With harmonic transition-state theory on optB88-vdW//rev-vdW-DF2, we obtain for the reaction Mo(PhMe)2* → Mo(cyclo[C(CH2)CHCHCHCHCH])(PhMe)* + H* on Mo(110) precovered with 9.1 H per nm² (1.75 nm² cell) (remark: the same calculation in rev-vdW-DF2 missed its lab check on clean surfaces' barriers; may be too fast, as any rise to the separated fragments isn't counted) a log10 of the rate constant of the forward reaction in s⁻¹ at 200 °C of 10.4, a log10 of the rate constant of the forward reaction in s⁻¹ at 300 °C of 10.9 and a log10 of the rate constant of the forward reaction in s⁻¹ at 400 °C of 11.2.
With harmonic transition-state theory on optB88-vdW//rev-vdW-DF2, we obtain for the reaction Rh(acac)(cod)* → Rh(cyclo[CCH2CH2CHCHCH2CH2CH])(acac)* + H* on Rh(211) precovered with 4.5 Si per nm² (1.78 nm² cell, acac: acetylacetonate, cod: 1,5-cyclooctadiene) (remark: the same calculation in rev-vdW-DF2 missed its lab check on clean surfaces' barriers; may be too fast, as any rise to the separated fragments isn't counted) a log10 of the rate constant of the forward reaction in s⁻¹ at 200 °C of 7.6, a log10 of the rate constant of the forward reaction in s⁻¹ at 300 °C of 8.6, a log10 of the rate constant of the forward reaction in s⁻¹ at 400 °C of 9.4 and a log10 of the probability of reaction per surface impingement from the gas at 300 °C of 0.0.